Calculated properties

We ran r²SCAN on intermetallic Hf4NiPt3 (Pm) and found that its closest Hf–Ni contact distance is 2.67 Å and its closest Hf–Pt contact distance is 2.70 Å.
When vanadium iridium silicide (V2IrSi2) (P4/mbm) is calculated with r²SCAN, the closest Ir–Si contact distance is 2.34 Å and the closest V–Si contact distance is 2.55 Å.
We ran r²SCAN+rVV10 on Tl8Se3Br2 (C2/m) and found that its closest Tl–Se contact distance is 2.98 Å and its closest Tl–Br contact distance is 3.00 Å.
We ran r²SCAN on In3Ga2 (C2/c) and found that its closest Ga–Ga contact distance is 2.62 Å and its closest In–Ga contact distance is 2.80 Å.
When potassium silver zinc chloride (K2AgZnCl5) (Cmc21) is calculated with r²SCAN+rVV10, the closest Zn–Cl contact distance is 2.25 Å, the closest Ag–Cl contact distance is 2.57 Å and the closest K–Cl contact distance is 3.03 Å.
When niobium palladium selenide (Nb4Pd3Se12) (C2/m) is calculated with r²SCAN+rVV10, the closest Pd–Se contact distance is 2.43 Å and the closest Nb–Se contact distance is 2.53 Å.
We ran r²SCAN on MgZn2-type KNa2 and found that its closest Na–Na contact distance is 3.72 Å and its closest K–Na contact distance is 4.38 Å.
We ran r²SCAN on Li6NBrCl2 (C2/m) and found that its closest Li–N contact distance is 1.91 Å, its closest Li–Cl contact distance is 2.40 Å and its closest Li–Br contact distance is 2.53 Å.
We ran r²SCAN+rVV10 on C8H12Br2Se (C2/c) and found that its closest C–H contact distance is 1.09 Å, its closest C–Se contact distance is 1.98 Å and its closest C–Br contact distance is 2.03 Å.
When intermetallic Ni5In3Sn2 (Cmcm) is calculated with r²SCAN, the closest Ni–In contact distance is 2.58 Å and the closest Ni–Sn contact distance is 2.58 Å.
When intermetallic BaSr3Zn3 (R-3m) is calculated with r²SCAN, the closest Zn–Zn contact distance is 2.50 Å, the closest Sr–Zn contact distance is 3.31 Å and the closest Ba–Zn contact distance is 3.53 Å.
We ran r²SCAN on zirconium rhodium boride (Zr2RhB6) (Pbam) and found that its closest B–B contact distance is 1.70 Å, its closest Rh–B contact distance is 2.29 Å and its closest Zr–B contact distance is 2.49 Å.